Computed values

[PET-OMat-S (machine-learned potential)] Ga2AlAg3S6 (P31c), uniaxially strained by +2.4% along [11-20]: energy relative to the unstrained cell = -1.900 meV/atom, uniaxial stress, positive in tension = -0.785 GPa
[MACE-MPA-0 (machine-learned potential)] CoCu2I4 (Fmm2), +2.25% isotropic strain within the (001) plane: energy relative to the unstrained cell = 2.090 meV/atom, mean in-plane stress, positive in tension = 0.466 GPa
[PET-MAD-S 1.6 (machine-learned potential)] IrBa2O4 (I4/mmm), +1.6% biaxial strain in (100), no Poisson relaxation: energy relative to the unstrained cell = 5.712 meV/atom, mean in-plane stress, positive in tension = 3.567 GPa
[SG4] TaAg2LiSe4 (I-4), -4.5% [100] uniaxial strain, lateral dimensions fixed: energy relative to the unstrained cell = 8.851 meV/atom, uniaxial stress, positive in tension = -2.472 GPa
[PET-OMat-S (machine-learned potential)] Co3CeB2 (P6/mmm), +1% isotropic strain within the (0001) plane: energy relative to the unstrained cell = 1.928 meV/atom, mean in-plane stress, positive in tension = 2.651 GPa
[r2SCAN meta-GGA] MoW2 (Cmcm), +2.4% biaxial strain in (001), no Poisson relaxation (remark: doubtful): energy relative to the unstrained cell = 37.22 meV/atom
[r2SCAN meta-GGA] 36H-SiC (P3m1), +2.25% shear strain between [0001] and [11-20]: energy relative to the unstrained cell = 2.847 meV/atom, shear stress = 3.923 GPa
[MACE-MPA-0 (machine-learned potential)] In5GaP4Sb2 (Pmm2), +0.8% biaxial strain in the (010) plane: energy relative to the unstrained cell = 1.088 meV/atom, mean in-plane stress, positive in tension = 0.763 GPa
[r2SCAN meta-GGA] PtCo7 (Fm-3m), +3% isotropic strain within the (001) plane (remark: doubtful): energy relative to the unstrained cell = 11.52 meV/atom
[SevenNet-l3i5 (machine-learned potential)] Sn4Zn2Ba3 (C2/m), +2% biaxial strain in (001), no Poisson relaxation: energy relative to the unstrained cell = 5.987 meV/atom, mean in-plane stress, positive in tension = 1.379 GPa
[PET-OMat-S (machine-learned potential)] Al2GaScO6 (P-3m1), uniaxially strained by +1.5% along [0001]: energy relative to the unstrained cell = 1.927 meV/atom, uniaxial stress, positive in tension = 3.928 GPa
[r2SCAN+SOC] Al4Pd5Y (P4/mmm), uniaxially strained by +1.5% along [100] (remark: doubtful: the k-mesh, or the interpolation on it, may be too coarse): energy relative to the unstrained cell = 1.283 meV/atom, uniaxial stress, positive in tension = 1.663 GPa
[EAM (force field)] Ni5Pd2Fe2 (C2/m), +3% biaxial strain in (010), no Poisson relaxation: energy relative to the unstrained cell = 19.08 meV/atom, mean in-plane stress, positive in tension = 7.905 GPa
[GAM] CsAs4N3O6 (P6/mmm), under +3.6% shear between [1-100] and [11-20]: energy relative to the unstrained cell = 2.726 meV/atom, shear stress = 1.280 GPa
[r2SCAN meta-GGA] lonsdaleite Ge, +3% isotropic strain within the (11-20) plane: energy relative to the unstrained cell = 20.18 meV/atom, mean in-plane stress, positive in tension = 4.648 GPa
[DFT (PBEsol)] Pt3S2Te2Se2, freestanding sheet, under an in-plane biaxial strain of -1%: energy relative to the unstrained cell = 2.637 meV/atom, mean in-plane stress, positive in tension = -0.950 N/m